Relaxed structures from a DFT study of Mg on Ga's site at the Ga core of the Frank partial of vacancy type in GaAs (F-43m)

They can include metastable forms and reference structures, such as a clean host or a free molecule. Learned potentials proposed many of the starting structures, and made any amorphous part.

The defect in the dipole's cell (As308Ga307Mg, charge -1), relaxed in r2SCAN:
616
Lattice="21.3215 -21.2769 -1.8854 20.0624 21.2769 1.9412 0 0 16.0337" pbc="T T T"
As 23.964 -11.877 0.049
Ga 26.283 -11.045 0.027
As 26.28 -8.589 0.03
Ga 28.527 -7.624 0.002
As 33.076 -7.462 0.039
Ga 7.863 -6.636 0.043
Ga 35.286 -6.241 0.034
As 28.468 -5.22 0.003
Ga 24.006 -4.542 0.039
As 7.914 -4.167 0.032
As 35.302 -3.754 0.031
Ga 10.277 -3.612 -0.031
Ga 3.348 -2.957 0.031
Ga 37.618 -2.876 0.03
As 24.112 -2.109 0.039
Ga 26.382 -1.231 0.02
As 3.494 -0.471 0.042
As 37.695 -0.361 0.049
As 19.1 -18.344 0.09
Ga 21.483 -17.582 0.093
As 21.579 -15.118 0.072
Ga 23.935 -14.34 0.059
Ga 16.947 -14.09 0.076
As 17.001 -11.625 0.07
Ga 19.347 -10.943 0.064
Ga 12.428 -10.395 0.077
As 19.378 -8.494 0.062
As 12.444 -7.941 0.09
Ga 21.7 -7.751 0.052
Ga 14.813 -7.385 0.059
As 21.705 -5.307 0.053
As 14.847 -4.954 0.061
Ga 17.192 -4.325 0.067
Ga 30.528 -3.942 0.054
As 17.25 -1.908 0.09
Ga 29.581 -1.718 0.053
Ga 19.566 -1.173 0.07
Ga 12.705 -0.592 0.095
Ga 14.961 2.116 0.218
As 12.605 1.738 0.87
Ga 9.475 7.57 1.786
As 7.359 6.184 1.938
As 14.095 7.651 1.924
As 9.537 10.025 1.876
Ga 11.693 11.338 1.909
Ga 27.455 -14.293 2.034
As 27.467 -11.795 2.039
Ga 29.68 -10.635 2.014
As 29.735 -8.185 2.031
Ga 25.147 -7.768 2.04
Ga 31.853 -6.82 2.04
As 25.14 -5.318 2.042
Ga 27.402 -4.395 2.025
As 31.831 -4.377 2.039
As 4.504 -3.834 2.032
Ga 6.891 -3.164 2.034
Mg 33.973 -2.836 2.05
As 27.731 -1.964 2.029
Ga 23.006 -1.251 2.049
As 7.171 -0.65 2.023
As 34.063 -0.16 2.039
Ga 4.809 0.318 2.021
Ga 31.902 1.071 2.028
As 22.999 1.177 2.045
Ga 25.31 1.948 2.032
As 4.966 2.819 2.01
As 32.148 3.539 2.019
Ga 7.373 3.609 2.017
Ga 34.545 4.048 2.023
As 25.308 4.357 2.023
As 18.542 4.521 2.044
Ga 27.655 4.924 2.019
Ga 20.83 5.302 2.026
As 34.652 6.536 2.012
As 27.726 7.36 2.004
As 20.848 7.741 1.993
Ga 30.102 7.872 2.007
Ga 23.162 8.479 1.997
Ga 16.34 8.583 1.963
As 30.122 10.329 1.999
As 23.188 10.923 1.982
As 16.308 11.022 1.951
Ga 25.526 11.605 1.988
Ga 18.611 11.868 1.964
As 25.561 14.053 1.978
As 18.633 14.322 1.957
Ga 20.971 15.105 1.966
As 21.042 17.564 1.96
As 22.675 -18.409 2.101
Ga 17.943 -17.475 2.094
As 25.114 -15.15 2.067
As 18.066 -14.998 2.08
Ga 20.424 -14.271 2.077
As 20.478 -11.809 2.068
As 13.545 -11.325 2.071
Ga 22.813 -11.043 2.056
Ga 15.898 -10.709 2.074
As 22.837 -8.586 2.054
As 15.921 -8.259 2.075
As 8.957 -7.562 2.055
Ga 18.269 -7.618 2.068
Ga 11.306 -6.957 2.064
As 18.294 -5.182 2.072
As 11.323 -4.474 2.07
Ga 20.608 -4.452 2.061
Ga 13.732 -4.111 2.067
As 20.696 -2.016 2.063
As 13.709 -1.717 2.076
Ga 16.087 -1.075 2.082
Ga 38.938 0.444 2.051
As 16.262 1.316 2.093
Ga 18.529 2.092 2.063
Ga 13.998 5.26 2.128
As 11.573 4.745 2.537
As 12.748 1.5 3.387
As 10.851 6.882 3.662
Ga 12.9 8.279 3.905
As 12.894 10.709 3.923
As 15.14 14.253 3.943
As 17.489 17.605 3.948
As 19.963 20.874 3.948
Ga 26.271 -11.044 4.046
As 26.271 -8.587 4.049
As 12.446 -7.93 4.045
Ga 28.503 -7.591 4.032
As 33.082 -7.475 4.035
Ga 30.526 -3.939 4.022
Ga 3.348 -2.96 4.027
Ga 29.579 -1.716 3.994
Ga 26.385 -1.237 4.045
As 3.499 -0.475 4
Ga 1.156 0.393 3.994
As 30.552 0.499 4.024
Ga 35.355 0.569 4.024
As 26.41 1.146 4.046
Ga 21.869 2.016 4.05
Ga 15.045 2.111 4.028
As 8.554 2.616 4.046
As 35.627 3.088 4.042
Ga 3.743 3.65 3.995
As 28.74 4.113 4.044
As 21.92 4.451 4.037
Ga 31.123 4.503 4.045
Ga 24.228 5.19 4.042
Ga 17.436 5.345 4.046
As 31.208 6.957 4.022
Ga 33.575 7.492 4.02
As 24.275 7.621 4.001
As 17.442 7.776 3.987
Ga 26.614 8.276 3.987
Ga 19.737 8.586 3.998
As 26.642 10.711 3.986
As 19.748 11.034 3.975
Ga 29.014 11.255 4
Ga 15.131 11.781 3.952
Ga 22.073 11.797 3.983
As 22.118 14.254 3.973
Ga 24.47 14.97 3.983
Ga 17.455 15.136 3.956
Ga 19.854 18.394 3.957
As 19.105 -18.345 4.101
Ga 21.489 -17.586 4.107
As 21.578 -15.121 4.085
Ga 23.932 -14.344 4.075
Ga 16.943 -14.101 4.083
As 23.956 -11.88 4.064
As 16.999 -11.635 4.076
Ga 19.345 -10.947 4.073
Ga 12.434 -10.384 4.06
As 19.378 -8.497 4.07
Ga 21.701 -7.755 4.061
Ga 14.811 -7.365 4.085
Ga 7.855 -6.633 4.059
Ga 35.289 -6.245 4.075
As 21.708 -5.31 4.062
As 28.453 -5.197 4.055
As 14.838 -4.929 4.094
Ga 24.01 -4.545 4.051
Ga 17.189 -4.322 4.077
As 7.899 -4.16 4.063
As 35.305 -3.757 4.069
Ga 37.62 -2.875 4.088
As 24.114 -2.111 4.056
As 17.25 -1.904 4.067
Ga 19.565 -1.167 4.057
Ga 12.709 -0.784 4.135
As 37.695 -0.36 4.052
Ga 8.245 0.115 4.147
As 19.569 1.263 4.092
As 15.174 4.503 4.088
Ga 10.267 -3.637 4.176
Ga 11.03 3.093 4.252
As 10.352 -1.218 4.816
Ga 28.63 1.816 4.799
Ga 9.559 7.331 5.786
As 9.602 9.875 5.83
As 7.348 6.147 5.901
As 13.996 7.521 5.939
Ga 11.694 11.317 5.928
Ga 27.492 -14.311 6.048
As 27.488 -11.805 6.036
Ga 29.718 -10.667 5.955
As 29.774 -8.192 6.003
Ga 31.898 -6.783 6.026
As 31.888 -4.274 6.032
As 4.468 -3.848 6.041
Ga 34.114 -2.989 6.046
As 27.752 -1.955 6.049
As 34.141 -0.341 6.035
Ga 4.662 0.339 6.03
Ga 38.948 0.447 6.048
Ga 31.95 0.863 6.032
Ga 25.233 1.908 6.04
As 4.949 2.821 5.999
As 32.157 3.415 6.025
Ga 7.373 3.602 6.018
Ga 34.527 4.038 6.04
As 25.346 4.338 6.029
Ga 27.676 5.057 6.024
Ga 20.814 5.291 6.042
As 34.646 6.525 6.029
As 27.712 7.457 6.012
As 20.86 7.733 5.998
Ga 30.105 7.893 6.019
Ga 16.252 8.515 5.98
Ga 23.171 8.48 6.003
As 30.13 10.345 6.009
As 23.189 10.922 5.989
As 16.283 10.976 5.96
Ga 25.532 11.586 5.996
Ga 18.589 11.845 5.975
As 25.56 14.04 5.99
As 18.624 14.307 5.962
Ga 20.964 15.096 5.972
As 21.04 17.559 5.961
As 22.689 -18.407 6.114
Ga 17.932 -17.491 6.101
As 25.134 -15.149 6.075
As 18.056 -15.009 6.09
Ga 20.416 -14.277 6.086
As 20.473 -11.813 6.078
As 13.533 -11.307 6.079
Ga 22.808 -11.043 6.068
Ga 15.895 -10.725 6.079
As 22.834 -8.585 6.066
As 15.921 -8.281 6.077
Ga 25.143 -7.764 6.055
As 8.97 -7.568 6.061
Ga 18.265 -7.625 6.075
Ga 11.355 -7.086 6.077
As 25.135 -5.314 6.063
As 18.288 -5.191 6.078
As 11.409 -4.659 6.083
Ga 20.602 -4.459 6.067
Ga 27.389 -4.379 6.061
Ga 13.744 -4.007 6.1
Ga 6.834 -3.164 6.064
As 20.665 -2.025 6.068
As 13.858 -1.564 6.142
Ga 22.979 -1.262 6.056
Ga 16.208 -1.032 6.088
As 6.923 -0.634 6.084
As 22.952 1.166 6.051
As 16.062 1.369 6.134
Ga 18.395 2.108 6.08
As 18.513 4.533 6.07
Ga 13.901 5.074 6.075
As 12.11 3.43 6.387
As 10.383 -1.182 7.342
Ga 28.621 1.823 7.272
As 10.705 6.861 7.843
Ga 12.834 8.198 7.937
As 12.878 10.655 7.937
Ga 26.287 -11.041 8.045
Ga 28.54 -7.618 8.022
As 33.07 -7.458 8.045
As 28.511 -5.21 8.04
As 7.915 -4.166 8.048
Ga 30.564 -3.893 8.041
Ga 10.278 -3.612 7.984
Ga 3.356 -2.957 8.049
Ga 29.556 -1.706 8.043
Ga 26.374 -1.234 8.036
Ga 8.332 0.212 7.963
Ga 1.155 0.396 8.033
As 30.543 0.496 8.032
As 26.406 1.148 8.035
As 8.585 2.824 8.045
As 35.615 3.046 8.038
Ga 3.765 3.652 8.005
As 28.739 4.12 8.011
As 21.927 4.448 8.04
Ga 31.129 4.478 8.015
Ga 24.232 5.188 8.015
As 31.209 6.94 8.018
Ga 33.568 7.504 8.026
As 24.272 7.619 8.013
As 17.45 7.775 7.98
Ga 26.611 8.272 8.032
Ga 19.744 8.582 7.992
As 26.638 10.706 8.012
As 19.75 11.029 7.98
Ga 29.008 11.253 8.011
Ga 15.117 11.746 7.964
Ga 22.073 11.792 7.99
As 15.148 14.221 7.957
As 22.11 14.246 7.979
Ga 24.458 14.959 7.987
Ga 17.462 15.124 7.967
As 17.523 17.596 7.964
Ga 19.884 18.398 7.972
As 19.99 20.878 7.956
As 19.103 -18.344 8.107
Ga 21.488 -17.581 8.11
As 21.58 -15.117 8.089
Ga 23.936 -14.338 8.076
Ga 16.942 -14.101 8.094
As 23.967 -11.875 8.067
As 16.997 -11.634 8.087
Ga 19.343 -10.948 8.082
Ga 12.426 -10.395 8.094
As 26.29 -8.584 8.05
As 19.375 -8.498 8.08
As 12.442 -7.941 8.106
Ga 21.697 -7.754 8.071
Ga 14.811 -7.386 8.076
Ga 7.863 -6.635 8.06
Ga 35.28 -6.27 8.067
As 21.7 -5.309 8.073
As 14.845 -4.955 8.078
Ga 24 -4.543 8.064
Ga 17.19 -4.326 8.083
As 35.283 -3.743 8.082
Ga 37.641 -2.858 8.071
As 24.104 -2.109 8.059
As 17.248 -1.908 8.106
Ga 19.564 -1.173 8.085
Ga 12.705 -0.592 8.111
As 3.495 -0.471 8.059
As 37.709 -0.357 8.063
Ga 35.355 0.508 8.051
As 19.574 1.257 8.053
Ga 21.872 2.014 8.056
As 15.116 4.519 8.118
Ga 17.392 5.347 8.079
Ga 14.961 2.116 8.234
Ga 10.731 4.359 8.16
As 12.605 1.738 8.886
Ga 9.474 7.57 9.803
As 14.097 7.649 9.942
As 9.534 10.027 9.891
Ga 11.69 11.334 9.928
Ga 29.689 -10.622 10.031
As 29.761 -8.161 10.047
Ga 27.414 -4.388 10.042
As 4.511 -3.834 10.049
As 27.734 -1.958 10.046
As 7.173 -0.649 10.04
Ga 4.81 0.319 10.038
Ga 31.881 0.986 10.045
Ga 25.305 1.948 10.049
As 4.968 2.82 10.027
As 32.158 3.474 10.037
Ga 7.374 3.61 10.034
Ga 34.542 4.03 10.039
As 25.306 4.357 10.039
Ga 27.652 4.924 10.035
Ga 20.83 5.301 10.042
As 7.359 6.185 9.955
As 34.648 6.521 10.029
As 27.725 7.359 10.021
As 20.849 7.74 10.009
Ga 30.103 7.865 10.023
Ga 23.162 8.479 10.013
Ga 16.343 8.575 9.982
As 30.121 10.324 10.015
As 23.189 10.922 9.998
As 16.314 11.012 9.97
Ga 25.527 11.605 10.005
Ga 18.616 11.862 9.983
As 25.562 14.053 9.994
As 18.641 14.317 9.973
Ga 20.978 15.102 9.984
As 21.053 17.562 9.979
As 22.678 -18.407 10.119
Ga 17.935 -17.492 10.111
As 25.116 -15.147 10.083
As 18.06 -15.011 10.097
Ga 20.42 -14.277 10.095
Ga 27.458 -14.289 10.051
As 20.477 -11.813 10.085
As 27.473 -11.788 10.056
As 13.543 -11.328 10.086
Ga 22.813 -11.044 10.073
Ga 15.896 -10.712 10.09
As 22.839 -8.586 10.07
As 15.919 -8.262 10.091
Ga 25.15 -7.766 10.056
As 8.957 -7.561 10.071
Ga 18.266 -7.62 10.084
Ga 11.305 -6.957 10.081
Ga 31.9 -6.787 10.057
As 25.15 -5.315 10.059
As 18.288 -5.184 10.088
As 11.322 -4.474 10.087
Ga 20.601 -4.452 10.077
As 31.887 -4.277 10.056
Ga 13.731 -4.111 10.084
Ga 6.896 -3.163 10.051
Ga 34.059 -2.944 10.064
As 20.69 -2.016 10.08
As 13.709 -1.717 10.092
Ga 22.998 -1.249 10.066
Ga 16.087 -1.075 10.098
As 34.072 -0.309 10.057
Ga 38.945 0.449 10.068
As 22.995 1.178 10.062
As 16.262 1.315 10.11
Ga 18.529 2.091 10.079
As 18.543 4.52 10.059
Ga 13.998 5.258 10.146
As 11.573 4.745 10.554
As 12.748 1.499 11.403
As 10.851 6.882 11.678
Ga 12.9 8.277 11.922
As 12.893 10.708 11.94
Ga 28.516 -7.585 12.045
Ga 3.357 -2.96 12.043
Ga 29.555 -1.704 12.037
As 3.5 -0.475 12.017
Ga 1.157 0.395 12.014
Ga 15.046 2.109 12.045
As 35.616 3.049 12.048
Ga 3.745 3.652 12.012
As 31.209 6.939 12.032
Ga 33.572 7.489 12.033
As 24.274 7.62 12.018
As 17.446 7.769 12.004
Ga 26.613 8.275 12.004
Ga 19.74 8.582 12.015
As 26.641 10.71 12.003
As 19.753 11.029 11.992
Ga 29.014 11.256 12.015
Ga 15.136 11.764 11.969
Ga 22.078 11.795 12
As 15.152 14.239 11.96
As 22.123 14.251 11.99
Ga 24.474 14.969 12
Ga 17.468 15.125 11.973
As 17.506 17.595 11.965
Ga 19.872 18.396 11.974
As 19.967 20.875 11.965
As 19.105 -18.344 12.119
Ga 21.489 -17.585 12.123
As 21.579 -15.119 12.102
Ga 23.934 -14.342 12.091
Ga 16.943 -14.101 12.098
As 23.96 -11.877 12.08
As 16.999 -11.635 12.091
Ga 26.275 -11.04 12.062
Ga 19.345 -10.947 12.089
Ga 12.434 -10.384 12.075
As 26.281 -8.581 12.063
As 19.377 -8.497 12.086
As 12.445 -7.93 12.061
Ga 21.7 -7.754 12.075
As 33.075 -7.471 12.062
Ga 14.81 -7.365 12.101
Ga 7.856 -6.633 12.076
Ga 35.282 -6.272 12.075
As 21.704 -5.31 12.075
As 28.498 -5.187 12.052
As 14.836 -4.929 12.111
Ga 24.004 -4.544 12.06
Ga 17.186 -4.322 12.094
As 7.901 -4.16 12.081
Ga 30.561 -3.89 12.068
As 35.283 -3.744 12.05
Ga 37.64 -2.857 12.081
As 24.107 -2.111 12.07
As 17.248 -1.904 12.084
Ga 19.563 -1.167 12.075
Ga 26.378 -1.24 12.063
As 37.708 -0.356 12.072
As 30.544 0.497 12.057
Ga 35.354 0.51 12.062
As 26.404 1.144 12.062
As 19.568 1.263 12.109
Ga 21.868 2.017 12.067
As 8.555 2.616 12.063
As 28.74 4.114 12.059
As 15.175 4.5 12.105
As 21.919 4.451 12.054
Ga 31.128 4.477 12.055
Ga 24.226 5.19 12.059
Ga 17.438 5.339 12.063
Ga 10.268 -3.637 12.194
Ga 12.709 -0.785 12.152
Ga 8.246 0.115 12.165
Ga 11.03 3.093 12.269
As 10.353 -1.219 12.833
Ga 28.621 1.821 12.815
Ga 9.559 7.33 13.803
As 9.599 9.876 13.849
As 7.347 6.148 13.918
Ga 11.69 11.312 13.943
Ga 29.717 -10.668 13.977
As 29.774 -8.193 14.021
Ga 27.391 -4.378 14.047
Ga 4.662 0.339 14.047
As 4.95 2.821 14.016
As 32.157 3.416 14.048
Ga 7.373 3.602 14.035
Ga 34.527 4.039 14.044
As 25.346 4.339 14.045
Ga 27.675 5.058 14.041
As 34.646 6.525 14.039
As 13.997 7.517 13.955
As 27.711 7.457 14.028
As 20.861 7.732 14.017
Ga 30.105 7.893 14.026
Ga 16.255 8.507 13.995
Ga 23.172 8.479 14.021
As 30.129 10.345 14.021
As 23.19 10.921 14.007
As 16.289 10.966 13.975
Ga 25.533 11.586 14.013
Ga 18.594 11.839 13.991
As 25.562 14.039 14.008
As 18.631 14.301 13.98
Ga 20.97 15.094 13.988
As 21.051 17.557 13.976
As 22.687 -18.407 14.132
Ga 17.94 -17.474 14.117
As 25.134 -15.149 14.092
As 18.063 -14.996 14.107
Ga 20.42 -14.27 14.103
Ga 27.491 -14.311 14.065
As 20.476 -11.808 14.094
As 27.487 -11.806 14.053
As 13.535 -11.304 14.093
Ga 22.81 -11.04 14.083
Ga 15.896 -10.722 14.095
As 22.835 -8.583 14.08
As 15.922 -8.278 14.093
Ga 25.144 -7.762 14.066
As 8.971 -7.569 14.078
Ga 18.266 -7.624 14.091
Ga 11.355 -7.086 14.094
Ga 31.898 -6.784 14.066
As 25.136 -5.312 14.063
As 18.289 -5.19 14.094
As 11.409 -4.659 14.101
Ga 20.602 -4.458 14.082
As 31.888 -4.275 14.076
Ga 13.744 -4.007 14.118
As 4.468 -3.849 14.059
Ga 6.834 -3.165 14.082
Ga 34.114 -2.989 14.079
As 20.665 -2.025 14.086
As 27.753 -1.954 14.059
Ga 22.979 -1.261 14.073
Ga 16.208 -1.033 14.106
As 6.923 -0.634 14.101
As 34.141 -0.341 14.077
Ga 38.949 0.447 14.087
Ga 31.95 0.863 14.06
As 22.952 1.166 14.069
Ga 25.233 1.908 14.057
Ga 18.395 2.107 14.098
As 18.514 4.532 14.089
Ga 13.901 5.071 14.091
Ga 20.814 5.29 14.06
As 13.858 -1.564 14.16
As 16.062 1.369 14.152
As 12.11 3.427 14.404
Ga 28.631 1.818 15.288
As 10.383 -1.183 15.36
As 10.705 6.861 15.859
Ga 8.332 0.211 15.98
As 35.626 3.085 16.044
Ga 3.763 3.651 16.022
As 28.739 4.12 16.026
Ga 31.123 4.504 16.025
Ga 24.233 5.188 16.033
As 31.208 6.959 16.028
Ga 33.571 7.507 16.04
As 24.273 7.619 16.03
As 17.45 7.776 16
Ga 12.834 8.198 15.951
Ga 26.612 8.273 16.049
Ga 19.744 8.582 16.009
As 12.878 10.654 15.95
As 26.639 10.707 16.029
As 19.75 11.029 15.999
Ga 29.009 11.253 16.026
Ga 15.117 11.746 15.967
Ga 22.073 11.792 16.007
As 15.147 14.222 15.964
As 22.11 14.246 15.998
Ga 24.458 14.959 16.004
Ga 17.461 15.124 15.977
As 17.522 17.597 15.965
Ga 19.883 18.398 15.975
As 19.99 20.878 15.973
Ga 1.154 0.395 16.053
As 30.551 0.5 16.065
Ga 35.356 0.567 16.088
As 26.412 1.151 16.05
As 19.575 1.257 16.072
Ga 21.873 2.014 16.074
As 8.585 2.823 16.062
As 21.928 4.448 16.058
As 15.116 4.519 16.135
Ga 17.392 5.347 16.097
Ga 10.731 4.358 16.176
